crystal	case	functional	remark	result
InN (space group P6_3mc) doped with 4.5×10²⁰ cm⁻³ of O replacing 1.39% of the N atoms	periodic array of neutral dopants, at the undoped r2SCAN lattice, no spin-orbit coupling	TASK on r²SCAN geometries	not checked against measurements	dopant scattering potential for electrons (rms matrix element times cell volume, between states 0.37 Å⁻¹ apart and 0.90 eV from the band edge) 56 eV Å³
2H-WS2 (P63/mmc) substitutionally doped with tellurium to 3.7×10²⁰ cm⁻³ (1% of the sulfur sites)	bulk layered crystal, periodic array of neutral dopants, at the undoped r2SCAN+rVV10 lattice, no spin-orbit coupling	r²SCAN on r²SCAN+rVV10 geometries	not checked against measurements	dopant scattering potential for electrons (rms matrix element times cell volume, between states 0.79 Å⁻¹ apart and 0.02 eV from the band edge) 2 eV Å³
β-Ga2O3 (C2/m) with Ta on 4.17% of the Ga sites (1.6×10²¹ cm⁻³)	periodic array of neutral dopants, site beside 6 O, at the undoped r2SCAN lattice, site symmetry m, no spin-orbit coupling	HSE06 on r²SCAN geometries	not checked against measurements	dopant scattering potential for electrons (rms matrix element times cell volume, between states 0.67 Å⁻¹ apart and 1.21 eV from the band edge) 19 eV Å³
Zr-doped α-Ga2O3 (R-3c) with 3.12% of the Ga sites substituted (1.3×10²¹ cm⁻³)	periodic array of neutral dopants, at the undoped r2SCAN lattice, no spin-orbit coupling	HSE06 on r²SCAN geometries	not checked against measurements	dopant scattering potential for electrons (rms matrix element times cell volume, between states 0.70 Å⁻¹ apart and 1.31 eV from the band edge) 41 eV Å³
antimony-doped Si3Ge (P-4m2) containing 1.9×10²⁰ cm⁻³ of substitutional Sb_Ge (1.56% of that sublattice)	ordered alloy, periodic array of neutral dopants, at the undoped r2SCAN lattice, no spin-orbit coupling	r2SCAN	not checked against measurements	dopant scattering potential for electrons (rms matrix element times cell volume, between states 0.40 Å⁻¹ apart and 0.20 eV from the band edge) 40 eV Å³
Fd-3m diamond doped to a level of 2.8×10²¹/cm³ by replacing 1.56% of its C with Ge	periodic array of neutral dopants, at the undoped r2SCAN lattice, no spin-orbit coupling	r2SCAN	not checked against measurements	dopant scattering potential for electrons (rms matrix element times cell volume, between states 0.88 Å⁻¹ apart and 0.00 eV from the band edge) 17 eV Å³
tin-doped GeO2 in the rutile (P42/mnm) structure (Sn on 4.17% of Ge sites, 1.5×10²¹ Sn atoms per cm³)	periodic array of neutral dopants, at the undoped r2SCAN lattice, no spin-orbit coupling	r2SCAN	not checked against measurements	dopant scattering potential for electrons (rms matrix element times cell volume, between states 0.73 Å⁻¹ apart and 1.54 eV from the band edge) 3 eV Å³
Al_Zn-doped MgZnO2 (Pmc2_1, 3.12% of Zn sites, 6.6×10^20 cm^-3)	ordered alloy, periodic array of neutral dopants, at the undoped r2SCAN lattice, no spin-orbit coupling	TASK on r²SCAN geometries	not checked against measurements	dopant scattering potential for electrons (rms matrix element times cell volume, between states 0.56 Å⁻¹ apart and 0.78 eV from the band edge) 43 eV Å³
Si3Ge in the P-4m2 structure with 12.5% Pb occupancy of the Ge sublattice (1.5×10²¹ cm⁻³)	ordered alloy, periodic array of neutral dopants, at the undoped r2SCAN lattice, no spin-orbit coupling	LAK on r²SCAN geometries	not checked against measurements	dopant scattering potential for electrons (rms matrix element times cell volume, between states 1.14 Å⁻¹ apart and 0.20 eV from the band edge) 50 eV Å³
F_O-doped MgZnO2 (Pmc2_1, 1.56% of O sites, 6.6×10^20 cm^-3)	ordered alloy, periodic array of neutral dopants, site beside 2 Mg and 2 Zn, at the undoped r2SCAN lattice, site symmetry m, no spin-orbit coupling	r2SCAN	not checked against measurements; another form is close in energy, and other methods may prefer it	dopant scattering potential for electrons (rms matrix element times cell volume, between states 0.56 Å⁻¹ apart and 0.78 eV from the band edge) 96 eV Å³
CdTe (space group F-43m) doped with 9.0×10²⁰ cm⁻³ Br occupying 6.25% of the Te sublattice	periodic array of neutral dopants, at the undoped r2SCAN+rVV10 lattice, no spin-orbit coupling	r2SCAN	not checked against measurements	dopant scattering potential for electrons (rms matrix element times cell volume, between states 0.96 Å⁻¹ apart and 1.06 eV from the band edge) 79 eV Å³
BAs (space group F-43m) doped with 5.7×10²⁰ cm⁻³ Se occupying 1.56% of the As sublattice	periodic array of neutral dopants, at the undoped r2SCAN lattice, no spin-orbit coupling	LAK on r²SCAN geometries	not checked against measurements	dopant scattering potential for electrons (rms matrix element times cell volume, between states 0.66 Å⁻¹ apart and 0.01 eV from the band edge) 5 eV Å³
GaAs (F-43m) with Y on 3.12% of the Ga sites (6.9×10²⁰ cm⁻³)	periodic array of neutral dopants, at the undoped r2SCAN lattice, no spin-orbit coupling	TASK on r²SCAN geometries	not checked against measurements	dopant scattering potential for electrons (rms matrix element times cell volume, between states 0.96 Å⁻¹ apart and 0.42 eV from the band edge) 55 eV Å³
γ-InSe (R3m) with 2 at.% of the In sublattice occupied by Si (3.4×10^20 cm^-3)	bulk layered crystal, periodic array of neutral dopants, site beside 3 Se and 1 In (in its layer's lower half, along z), at the undoped r2SCAN+rVV10 lattice, site symmetry 3m, no spin-orbit coupling	r²SCAN on r²SCAN+rVV10 geometries	not checked against measurements; another form is close in energy, and other methods may prefer it	dopant scattering potential for electrons (rms matrix element times cell volume, between states 0.76 Å⁻¹ apart and 0.73 eV from the band edge) 71 eV Å³
Ge_Mg-doped MgZnO2 (Pmc2_1, 3.12% of Mg sites, 6.6×10^20 cm^-3)	ordered alloy, periodic array of neutral dopants, at the undoped r2SCAN lattice, no spin-orbit coupling	LAK on r²SCAN geometries	not checked against measurements	dopant scattering potential for electrons (rms matrix element times cell volume, between states 0.56 Å⁻¹ apart and 0.78 eV from the band edge) 220 eV Å³
Fd-3m diamond doped to a level of 1.4×10²¹/cm³ by replacing 0.781% of its C with Sn	periodic array of neutral dopants, at the undoped r2SCAN lattice, no spin-orbit coupling	r2SCAN	not checked against measurements	dopant scattering potential for electrons (rms matrix element times cell volume, between states 0.88 Å⁻¹ apart and 0.00 eV from the band edge) 12 eV Å³
MgZnO2 (Pmc21) with Nb on 3.12% of the Mg sites (6.6×10²⁰ cm⁻³)	ordered alloy, periodic array of neutral dopants, at the undoped r2SCAN lattice, no spin-orbit coupling	r2SCAN	not checked against measurements	dopant scattering potential for electrons (rms matrix element times cell volume, between states 0.56 Å⁻¹ apart and 0.78 eV from the band edge) 65 eV Å³
AlP (F-43m) with S on 6.25% of the P sites (1.5×10²¹ cm⁻³)	periodic array of neutral dopants, at the undoped r2SCAN lattice, no spin-orbit coupling	r2SCAN	not checked against measurements	dopant scattering potential for electrons (rms matrix element times cell volume, between states 1.15 Å⁻¹ apart and 0.00 eV from the band edge) 42 eV Å³
AlP (space group F-43m) doped with 3.8×10²⁰ cm⁻³ S occupying 1.56% of the P sublattice	periodic array of neutral dopants, at the undoped r2SCAN lattice, no spin-orbit coupling	HSE06 on r²SCAN geometries	not checked against measurements	dopant scattering potential for electrons (rms matrix element times cell volume, between states 1.15 Å⁻¹ apart and 0.00 eV from the band edge) 71 eV Å³
GaAs (F-43m) with B on 3.12% of the Ga sites (6.9×10²⁰ cm⁻³)	periodic array of neutral dopants, at the undoped r2SCAN lattice, no spin-orbit coupling	LAK on r²SCAN geometries	not checked against measurements	dopant scattering potential for electrons (rms matrix element times cell volume, between states 0.96 Å⁻¹ apart and 0.42 eV from the band edge) 97 eV Å³
InP (space group F-43m) doped with 6.1×10²⁰ cm⁻³ B occupying 3.12% of the In sublattice	periodic array of neutral dopants, at the undoped r2SCAN+rVV10 lattice, no spin-orbit coupling	r2SCAN	not checked against measurements	dopant scattering potential for electrons (rms matrix element times cell volume, between states 0.93 Å⁻¹ apart and 0.90 eV from the band edge) 250 eV Å³
GaN (P63mc) with Bi on 2.78% of the N sites (1.2×10²¹ cm⁻³)	periodic array of neutral dopants, at the undoped r2SCAN lattice, no spin-orbit coupling	r2SCAN	not checked against measurements	dopant scattering potential for electrons (rms matrix element times cell volume, between states 0.61 Å⁻¹ apart and 1.21 eV from the band edge) 70 eV Å³
InAs (F-43m) with Ga on 3.12% of the In sites (5.6×10²⁰ cm⁻³)	periodic array of neutral dopants, at the undoped r2SCAN+rVV10 lattice, no spin-orbit coupling	TASK on r²SCAN geometries	not checked against measurements	dopant scattering potential for electrons (rms matrix element times cell volume, between states 0.90 Å⁻¹ apart and 1.27 eV from the band edge) 73 eV Å³
2H-WSe2 (P63/mmc) substitutionally doped with chlorine to 3.2×10²⁰ cm⁻³ (1% of the selenium sites)	bulk layered crystal, periodic array of neutral dopants, at the undoped r2SCAN+rVV10 lattice, no spin-orbit coupling	r²SCAN on r²SCAN+rVV10 geometries	not checked against measurements	dopant scattering potential for electrons (rms matrix element times cell volume, between states 0.76 Å⁻¹ apart and 0.01 eV from the band edge) 37 eV Å³
anatase TiO2 (I41/amd) doped with Sn on 6.25% of the Ti sites (1.8×10²¹ cm⁻³)	periodic array of neutral dopants, at the undoped r2SCAN lattice, no spin-orbit coupling	HSE06 on r²SCAN geometries	not checked against measurements	dopant scattering potential for electrons (rms matrix element times cell volume, between states 0.66 Å⁻¹ apart and 0.12 eV from the band edge) 61 eV Å³
β-Ga2O3:Ce (C2/m, [Ce] = 6.3×10²⁰ cm⁻³, on 1.67% of Ga sites)	periodic array of neutral dopants, site beside 6 O, at the undoped r2SCAN lattice, no spin-orbit coupling	TASK on r²SCAN geometries	not checked against measurements; dopant states pin the Fermi level, so the carrier count is an estimate	dopant scattering potential for electrons (rms matrix element times cell volume, between states 0.56 Å⁻¹ apart and 0.92 eV from the band edge) 33 eV Å³
α-Ga2O3 (R-3c) with Al on 1.56% of the Ga sites (6.5×10²⁰ cm⁻³)	periodic array of neutral dopants, at the undoped r2SCAN lattice, no spin-orbit coupling	r2SCAN	not checked against measurements	dopant scattering potential for electrons (rms matrix element times cell volume, between states 0.59 Å⁻¹ apart and 1.04 eV from the band edge) 32 eV Å³
2H-WS2 (space group P63/mmc) doped with 2.3×10²¹ cm⁻³ tellurium occupying 6.25% of the sulfur sites	bulk layered crystal, periodic array of neutral dopants, at the undoped r2SCAN+rVV10 lattice, no spin-orbit coupling	LAK on r²SCAN+rVV10 geometries	not checked against measurements	dopant scattering potential for electrons (rms matrix element times cell volume, between states 1.14 Å⁻¹ apart and 0.01 eV from the band edge) 15 eV Å³
GaN (space group P6_3mc) doped with 6.1×10²⁰ cm⁻³ of Y replacing 1.39% of the Ga atoms	periodic array of neutral dopants, at the undoped r2SCAN lattice, no spin-orbit coupling	r2SCAN	not checked against measurements	dopant scattering potential for electrons (rms matrix element times cell volume, between states 0.40 Å⁻¹ apart and 0.65 eV from the band edge) 25 eV Å³
wurtzite CdS (P63mc) with Al on 1.39% of the Cd sites (2.8×10²⁰ cm⁻³)	periodic array of neutral dopants, at the undoped r2SCAN+rVV10 lattice, no spin-orbit coupling	LAK on r²SCAN geometries	not checked against measurements	dopant scattering potential for electrons (rms matrix element times cell volume, between states 0.31 Å⁻¹ apart and 0.46 eV from the band edge) 120 eV Å³